Computed values

Crystal & Symmetry & System & Method & Remark & Result \\
\hline
the reaction Rh(MeCp)(chd)(g) + 53/2 N2O(g) → Rh(s) + 12 CO2(g) + 5 H2(g) + 53/2 N2(g) + 5/2 H2O(g) & - & chd: 1,3-cyclohexadiene & rev-vdW-DF2 & this method missed its lab check, putting depositions too far uphill & E_elec(products) − E_elec(reactants) -60.88 eV; reaction free energy at 200 °C with each gas at 1 bar -75.63 eV; reaction free energy at 300 °C with each gas at 1 bar -78.28 eV; reaction free energy at 400 °C with each gas at 1 bar -80.99 eV \\
anatase TiO2 supercell of 16 formula units containing 4 P substituted for Ti and 1 Ti vacancy & - & most favorable arrangement found, P1 symmetry, no external stress, a ≤ b in the ideal anatase frame & DFT (LDA) & not checked against measurements & a 3.719 Å; cell length b 3.956 Å; unit-cell edge length c 9.549 Å; volume per formula unit 35.12 Å^3; maximum angular distortion of the unit cell from 90° 0.7 degrees \\
non-crystalline SiC hydrogenated to 42 at.% H (cell formula Si40C44H60) & - & reaction Si-C + H2S → Si-SH + H-C of one molecule with one Si-C bond, single 1.9 Å bond chosen for low E_TS, 4 C around the attacked Si and 4 Si around the leaving C, whose other bonds make 86°, 121° and 122° with this one & rev-vdW-DF2 on r²SCAN+rVV10 geometries & barely checked against measurements; the glass is a bond-switching model; probably about 0.2 eV too low, to judge by coupled cluster on molecules & E_TS (vs. free gas + empty glass) 1.34 eV; E_a (from the molecule's lowest state next to the bond) 1.00 eV \\
O2 adsorbed on TiN(111), with a full layer of F in the places of the next N & - & coverage 1.08 per nm², intact & r²SCAN+rVV10 & an idealized termination; a bond of the surface opens & shortest O_ads–Ti_surf bond distance 2.03 Å; maximum change in O–O bond length upon adsorption 0.237 Å \\
ferroelectric orthorhombic (Pca2_1) Hf0.5Zr0.5O2(111) sandwiched between short-circuited Ir(111) electrodes & - & 6 cation planes thick, ordered alloy, fcc Ir strained to fit the film, abrupt single-domain model, polarization counted from cubic fluorite, with 1/2 O removed and 1/2 F added for each outermost cation at its top interface, polarized away from the top interface & r²SCAN+rVV10 & not checked against measurements & top-interface CBO shift from the stoichiometric-interface value -0.32 eV \\
amorphous InGaZnO4 & - & O atom (bonded to 2 Ga and 1 Zn; 3.26 Å from the defect) at an O vacancy holding one H (charge -1; as H on metal; the missing O was bonded to 1 Ga and 3 Zn; nearest metals Zn at 1.6 Å, Zn at 1.8 Å, Ga at 1.9 Å, Zn at 2.0 Å and In at 3.4 Å) & HSE06 on r²SCAN geometries & such values missed their lab check; a learned potential made the glass; metals trap two of the electrons, and in HSE06 such forms are almost never as stable as charge +1 & ¹⁷O C_Q 4.54 MHz \\
wurtzite AlN & P63mc & Au on Al's site, charge -1, spin 1/2, about C3v symmetry, nucleus: N with 4 Al at 1.91 Å, 3.05 Å from the atom with the most spin & PBEsol on HSE06 geometries & - & ¹⁴N isotropic hyperfine coupling constant 9.94 MHz; ¹⁴N anisotropic hyperfine constant b (A∥ = a + 2b) 2.14 MHz; ¹⁴N nuclear quadrupole coupling constant 0.24 MHz; local spin population from Voronoi analysis 0.046 electrons \\
bare Cu2O(111) & - & etch step CH2F2(g) → CH2F (on 1 Cu) + F (on 1 Cu), with the surface's Cu-Cu and Cu-Cu formed (CH2F2 breaking its C-F bond), 1.24 nm² cell & r²SCAN+rVV10 & the saddle covers only a later part of the step; the surface is metastable, as it has a lower form; charges from the smooth valence density & net Bader charge on the atoms originating from the gas at the transition state -0.23 e \\
β-gallia & C2/m, No. 12 & Zr-on-Ga substitution complexed with a native O interstitial (Zr_Ga–O_i), 0 charge state, spin-1/2, at the Ga site with 6 O neighbors at an average distance of 2.00 Å, near-C1 symmetry & DD-PBE0 on HSE06 geometries & this charge is never the stable one & sum of Ga atomic spin populations -0.02 electrons; sum of O atomic spin populations 1.04 electrons; sum of Zr atomic spin populations -0.01 electrons \\
a parallel bilayer of GaS sliding from AbbA BccB to AbbA CaaC stacking & - & at -2% biaxial strain, sites lettered from the bottom, anions in capitals & DFT (LDA) & not checked against measurements & formation energy of a shear domain wall within the FK model 0.700 eV/nm; FK-model line energy of a tensile stacking boundary 1.160 eV/nm; tensile domain-wall width w from the Frenkel-Kontorova (FK) model 7.74 nm \\
wurtzite gallium(III) nitride & - & Ca-on-Ga substitution complexed with a Mg-on-Ga substitution (Ca_Ga–Mg_Ga), charge -1, spin 1/2, about Cs symmetry, nucleus: N with 2 Ga at 1.93 Å, 1 Mg at 2.09 Å and 1 Ca at 2.23 Å, with the most spin & PBEsol on HSE06 geometries & - & ¹⁴N isotropic hyperfine coupling constant 15.3 MHz; ¹⁴N anisotropic hyperfine constant b (A∥ = a + 2b) 25.0 MHz; ¹⁴N nuclear quadrupole coupling constant 2.40 MHz; local spin population from Voronoi analysis 0.544 electrons \\
transition state of the gas-phase oxidative addition Rh(EtCp) + CH3OH → RhH(CH3O)(EtCp) & - & singlet pathway & ωB97X-D3(BJ) & - & imaginary frequency ν‡ (absolute value) 1286 1/cm; Rh–C bond length (additional bond between the reactants) 2.33 Å; Mayer bond order of the extra rhodium–carbon bond connecting the two reactant fragments 0.23; Rh–H bond length (additional bond between the reactants) 1.88 Å; Mayer bond order of the extra rhodium–hydrogen bond connecting the two reactant fragments 0.22; q_Hirshfeld (first reactant fragment) 0.10 e \\